DFT results

| formula | space group | system | method | remark | result |
|---|---|---|---|---|---|
| In3NAs2 | P3m1 | using the In3NP2 cell parameters | DFT-r2SCAN | - | density of states N(E) averaged over approximately EF ± 0.4 eV 0.075 states/eV per atom |
| Ba4Pt2ZnCuSb4 | Imm2 | -3% [001] uniaxial strain | r2SCAN+D3(BJ)-ATM | - | density of states N(E) averaged over approximately EF ± 0.4 eV 0.229 states/eV per atom; energy relative to the unstrained structure 8.086 meV/atom; σ (uniaxial, tension positive) -2.937 GPa |
| Mn2Fe2N | P4/mmm | - | PBEsol+SOC | - | density of states N(E) averaged over approximately EF ± 0.4 eV 1.081 states/eV per atom; largest local spin magnetic moment μ_spin 2.980 μ_B; magnitude of the largest atomic orbital magnetic moment 0.082 μ_B |
| Zr2Pt2S2Te5Se | Cm | - | DFT-PBEsol | - | density of states N(E) averaged over approximately EF ± 0.4 eV 0.276 states/eV per atom |
| MgTi2O4 | Fd-3m | +3% biaxial strain in the (110) plane | DFT-HSE06 | - | density of states N(E) averaged over approximately EF ± 0.4 eV 0.324 states/eV per atom; energy relative to the unstrained structure 11.72 meV/atom; average of the two in-plane principal stresses (tension taken as positive) 6.242 GPa |
| ZrTi4Mn | P-1 | - | DFT-PBEsol | - | density of states N(E) averaged over approximately EF ± 0.4 eV 1.030 states/eV per atom |
| HfPt4Se9Te | P3m1 | +0.8% (0001) biaxial strain | GFN1-xTB (tight binding) | doubtful: it relaxed to a cell whose proportions differ from the given one's by over 8% | density of states N(E) averaged over approximately EF ± 0.4 eV 0.614 states/eV per atom; energy relative to the unstrained structure 0.629 meV/atom; average of the two in-plane principal stresses (tension taken as positive) 0.703 GPa |
| SnGeSi4 | P3m1 | -1.6% [0001] uniaxial strain | SCAN | - | density of states N(E) averaged over approximately EF ± 0.4 eV 0.062 states/eV per atom |
| Ir2CuZn | P4mm | - | DFT (LDA) | - | density of states N(E) averaged over approximately EF ± 0.4 eV 0.735 states/eV per atom |
| La4Pb3GeO4 | I4mm | - | DFT (LDA) | doubtful | density of states N(E) averaged over approximately EF ± 0.4 eV 0.323 states/eV per atom |
| Ga2Al3O8 | C2/m | +1% biaxial strain in the (010) plane | DFT-HSE06 | - | density of states N(E) averaged over approximately EF ± 0.4 eV 0.296 states/eV per atom; energy relative to the unstrained structure 2.264 meV/atom; average of the two in-plane principal stresses (tension taken as positive) 3.593 GPa |
| V2Ir3Al | P4/mmm | - | DFT-PBEsol | - | density of states N(E) averaged over approximately EF ± 0.4 eV 0.768 states/eV per atom |